Calculated properties

ThBr₃Cl (C2/m) was studied in r2SCAN+rVV10, where its mean Bader charge (Th) equals 2.49 e, its mean Bader charge (Br) equals -0.62 e and its mean Bader charge (Cl) equals -0.62 e.

Within r²SCAN, Ti₃Te (Pm-3m) is found to have a shear modulus of 34.0 GPa, a Young's modulus of 92.4 GPa, a Poisson ratio of 0.36, a density of 6.36 g/cm³, a hydrostatic bulk modulus of 111 GPa and a universal anisotropy index of 16.